Computed values

MoF3 (R-3c), (01-12) surface by r2SCAN => ionization energy 5.92 eV
LiMgGaF6 (P42nm), (110) surface by r2SCAN => ionization energy 8.81 eV
(1 0 1) orthorhombic AsScTe surface (Pnma) by r2SCAN+D4 => ionization energy 4.40 eV
(1 0 0) orthorhombic Ca3O7Sn2 surface (Cmc2_1) by r2SCAN => ionization energy 4.89 eV
(1 1 0) tetragonal In2PbSe surface (I-42d) by r2SCAN+rVV10 => ionization energy 4.40 eV
(0 1 1) orthorhombic AlCdCuTe3 surface (C222_1) by r2SCAN => ionization energy 5.14 eV
gugiaite (BeCa2O7Si2), (1 0 1)-oriented surface by r2SCAN => ionization energy 6.11 eV
(1 1 0) orthorhombic ordered Mg0.5Cd0.5Se surface (Pna2_1) by r2SCAN => ionization energy 6.38 eV